crystal; symmetry; case; functional; result
ordered W₀.₅Mo₀.₅O₃; P4cc, no. 103; -; DFT (PBE); "lattice constant a 5.266 Å; lattice constant c 8.160 Å"
ordered Mg₀.₅Hg₀.₅S; R3m, no. 160; lithium atom occupying a magnesium lattice site, substitution level 1/7; DFT-LDA; "lattice constant a 4.029 Å; lattice constant c 19.64 Å; mean distance from the doped site to its 4 nearest neighbours 2.379 Å; change in volume per atom -1.313 %"
Ga1 In2 P3; Imm2, no. 44; -; DFT-LDA; "lattice constant a 4.011 Å; lattice constant b 12.05 Å; lattice constant c 5.700 Å; density 4.727 g/cm³; mean distance to the nearest neighbour 2.401 Å; shortest distance between two atoms 2.336 Å"
Pt1 S1 Te1; P3m1, no. 156; -; PBE+D3(BJ); "lattice constant a 3.837 Å; lattice constant c 4.728 Å"
Al1 As3 Ga2; Cm, no. 8; -; DFT (PBEsol); "lattice constant a 6.964 Å; lattice constant b 12.07 Å; lattice constant c 4.028 Å"
Nb1 O5 Ta1; Pmn2₁, no. 31; -; DFT (PBE); "lattice constant a 3.858 Å; lattice constant b 3.950 Å; lattice constant c 13.06 Å; density 5.902 g/cm³; mean distance to the nearest neighbour 1.885 Å; shortest distance between two atoms 1.794 Å"
Mo1 N4 Ta1 W2; P3m1, no. 156; -; DFT (PBE); "lattice constant a 2.879 Å; lattice constant c 11.57 Å; density 14.01 g/cm³; mean distance to the nearest neighbour 2.177 Å; shortest distance between two atoms 2.134 Å"
Al1 B5 N3 P3; Cm, no. 8; -; PBE+D3(BJ); "lattice constant a 12.80 Å; lattice constant b 2.928 Å; lattice constant c 8.989 Å"
Cu3 Pt2; R3̄m, no. 166; -; DFT (PBEsol); "lattice constant a 2.666 Å; lattice constant c 31.90 Å; density 14.73 g/cm³; mean distance to the nearest neighbour 2.551 Å; shortest distance between two atoms 2.497 Å"
Se4 Sn1 Ti1; P3̄m1, no. 164; -; PBE+D3(BJ); "lattice constant a 3.683 Å; lattice constant c 11.84 Å"
Hf2 N5 Ti2 Zr1; R3m, no. 160; tin atom occupying a zirconium lattice site, substitution level 1/4; DFT-LDA; "lattice constant a 3.097 Å; lattice constant c 37.96 Å; mean distance from the doped site to its 6 nearest neighbours 2.251 Å; change in volume per atom 0.826 %"
SnGeSe2S2; -; sheet; DFT (PBEsol); "lattice constant a 3.614 Å; lattice constant b 6.248 Å; mean distance to the nearest neighbour 2.497 Å; height between the outermost atoms 3.108 Å; mean distance from Se to its 3 nearest neighbours 2.601 Å; mean distance from S to its 3 nearest neighbours 2.521 Å"
Al1 Cu1 Nb2; Pmmm, no. 47; gallium atom occupying an aluminum lattice site, 25% Ga-doped, -0.5% (001) epitaxial strain ({100} in tetragonal indexing); DFT (PBEsol); "lattice constant a 2.795 Å; lattice constant b 4.000 Å; lattice constant c 5.507 Å; mean distance from the doped site to its 12 nearest neighbours 2.803 Å; change in volume per atom 0.112 %"
Mo1 S1 Se1; P3m1, no. 156; antimony atom occupying a molybdenum lattice site (site 1 of 4), substitution level 1/12; PBE+D3(BJ); "lattice constant a 3.240 Å; lattice constant c 24.81 Å; mean distance from the doped site to its 6 nearest neighbours 2.705 Å; change in volume per atom 1.937 %"
Hf3 S4 Se2; P3̄m1, no. 164; -; PBE+D3(BJ); "lattice constant a 3.638 Å; lattice constant c 17.60 Å"
Mo1 Ta1 W1; I4mm, no. 107; niobium atom occupying a tungsten lattice site, 20% Nb substitution; r2SCAN meta-GGA; "lattice constant a 3.200 Å; lattice constant c 9.674 Å; mean distance from the doped site to its 14 nearest neighbours 2.971 Å; change in volume per atom 0.728 %"
tetragonal LaNbO₄; -; -; DFT (PBEsol); "lattice constant a 5.368 Å; lattice constant c 11.49 Å"
Al1 As4 Ga1 In2; R3m, no. 160; mercury atom occupying a gallium lattice site, substitution level 1/4; DFT-LDA; "lattice constant a 4.127 Å; lattice constant c 40.67 Å; mean distance from the doped site to its 4 nearest neighbours 2.575 Å; change in volume per atom 0.906 %"
HfSnS2Se2; -; sheet; r2SCAN meta-GGA; "lattice constant a 3.713 Å; lattice constant b 6.556 Å; height between the outermost atoms 3.191 Å"
Al2 Cu1; P3̄m1, no. 164; tin atom occupying an aluminum lattice site, biaxially strained by +2% in the (0001) plane ({111} in cubic notation), substituted fraction 1/18; DFT (PBEsol); "lattice constant a 2.889 Å; lattice constant c 6.110 Å; mean distance from the doped site to its 12 nearest neighbours 2.869 Å; change in volume per atom 0.337 %"
Ag5Pb2O6; P-31m; N substituting for O, 5.56% N; r2SCAN meta-GGA; "lattice constant a 5.943 Å; lattice constant c 6.449 Å; mean distance from the doped site to its 4 nearest neighbours 2.169 Å; change in volume per atom -0.604 %"
Hf3ZrO8; P1; -; DFT (PBE); "lattice constant a 5.077 Å; lattice constant b 5.108 Å; lattice constant c 5.301 Å"
ordered Cd₀.₇₅Hg₀.₂₅Te; R3m, no. 160; chlorine atom occupying a tellurium lattice site (site 4 of 4), substitution level 1/16; DFT (PBEsol); "lattice constant a 4.607 Å; lattice constant c 44.98 Å; mean distance from the doped site to its 4 nearest neighbours 2.880 Å; change in volume per atom 0.408 %"
Hf2ZrGa; Pmm2; -; r2SCAN meta-GGA; "lattice constant a 3.145 Å; lattice constant b 4.962 Å; lattice constant c 5.265 Å; density 10.47 g/cm³; mean distance to the nearest neighbour 2.998 Å; mean distance from Ga to its 12 nearest neighbours 3.069 Å"